Calculated properties

formula & system & theory & remark & shortest Ir–Ir bond length [Å] & length of the longest iridium–iridium bond [Å] & Ir(surface)-Si(adsorbate) bond distance [Å] \\
\hline
bare Ir(111) & surface Ir atom (bonded to 9 Ir, and to Si of the adsorbate; 0.1 Å above the adsorbate-free surface's top heavy atom) beside intact adsorbed SiH3, coverage 0.98 per nm² & r2SCAN+rVV10 & at best metastable, as a reacted form is lower & 2.72 & 2.74 & 2.38 \\